First-principles data

TiSnPtS6 (P3m1); optB88-vdW; atomic volume 20.7 Å^3/atom
Sc4InAl (P-6m2), +3% shear strain between [0001] and [1-100]; DFT-r2SCAN; lowest zone-centre optic mode frequency (negative when imaginary) 80.53 cm-1
Ag2Au (Cmcm); r2SCAN-L; electronic DOS in a window of about ±0.2 eV centered on the Fermi energy 0.281 states/eV per atom
Sc₄In₂AsTe (Cmmm); DFT (LDA); computed VBM–CBM gap 0.00 eV
Ru2GeGa (P4/mmm); optB86b-vdW; ΔHf -0.29 eV/atom
ordered CsNa₀.₅Li₀.₅Te₀.₂₅Se₀.₇₅ (Fmm2); DFT-r2SCAN; atomic volume 33.4 Å^3/atom
Zn₂SO (Pmc2₁); DFT-PBEsol; largest normal-mode wavenumber at the simulation cell's Brillouin-zone center 479.4 cm-1; E_mix (ref. ZnO and ZnS, both P63mc) 62.74 meV/atom
SrMg₂AsP (P-3m1), 2:2 superlattice; PET-MAD-S 1.6 (machine-learned potential); c44 44.31 GPa; Poisson's ratio from the Hill-averaged bulk and shear moduli 0.176; longitudinal wave speed cL in a polycrystal 5.633 km s⁻¹; aggregate shear-wave velocity VS 3.532 km s⁻¹; Debye characteristic temperature from elastic data 400.7 K
Mg₃NiO₄ (Pm-3m), +3% [110] uniaxial strain, lateral dimensions fixed; DFT-PBEsol; largest normal-mode wavenumber at the simulation cell's Brillouin-zone center 536.2 cm-1; maximum site-projected spin moment 1.298 μB; strain energy 8.044 meV/atom; uniaxial stress (+ tensile, − compressive) 9.109 GPa
ordered Sr₀.₅Ca₁.₅AuSb (P-4m2); SOGGA; compression modulus 49 GPa
YZnIn5 (P4/mmm); DFT (LDA); computed VBM–CBM gap 0.00 eV
Cd₂ZnTe₃ (P3m1), -0.5% (0001) biaxial strain; SevenNet-0 (machine-learned potential); strain energy 0.297 meV/atom; avg. in-plane stress (+ = tension) -0.275 GPa
LaPtZnAl₂ (I4mm), at the lattice parameters of SrPtZnAl₂; DFT-PBEsol; phonon-limited basal-plane resistivity at 300 K 21.59 μΩ·cm; c-axis ρe-ph at 300 K 38.65 μΩ·cm; e-ph coupling constant 0.463; electronic mean free path at T = 300 K 5.699 nm
Sr₂IrCu (R3m); DFT-PBEsol; electronic DOS in a window of about ±0.2 eV centered on the Fermi energy 0.578 states/eV per atom; average Fermi velocity 2.396 10⁵ m/s; Voigt–Reuss–Hill shear modulus 12.90 GPa; Hill-averaged Young's modulus 33.81 GPa; c11 88.88 GPa; c12 35.96 GPa
IrCu (Pm-3m); MACE-MPA-0 (machine-learned potential); atomic volume 13.1 Å^3/atom
beta-Co₂As₂O₇ (C2/m), pressure: 15 GPa; optB88-vdW+U; net magnetization 0.55 μ_B/atom
TaNbN (P31m); MACE-MPA-0 (machine-learned potential); atomic volume 13.7 Å^3/atom
Ca₃S₂Te (P-3m1); PET-OMat-S (machine-learned potential); ΔHf -1.95 eV/atom
CuAl₂SbSe₂ (I-4m2); PET-OMAD-S (machine-learned potential); c44 33.28 GPa; Poisson's ratio from the Hill-averaged bulk and shear moduli 0.329; longitudinal wave speed cL in a polycrystal 4.524 km s⁻¹; aggregate shear-wave velocity VS 2.286 km s⁻¹; Debye characteristic temperature from elastic data 265.6 K
Hf₂CrN₃ (Immm); DFT-r2SCAN; atomic volume 10.9 Å^3/atom
ScAuSi (F-43m); MS2; computed VBM–CBM gap 0.39 eV
YPd2AgGa2 (P-3m1); DFT-PBEsol; ΔHf -0.67 eV/atom
Ga4PAsSb2 (I-4); DFT-PBEsol; c13 45.00 GPa; c33 97.68 GPa; c44 49.25 GPa; Poisson's ratio from the Hill-averaged bulk and shear moduli 0.245; calculated Vickers hardness (empirical relation) 5.826 GPa; longitudinal wave speed cL in a polycrystal 4.647 km s⁻¹
La₂AgZn₃ (Cm); SevenNet-l3i5 (machine-learned potential) (remark: without LO-TO splitting); top zone-centre optical mode 145 cm-1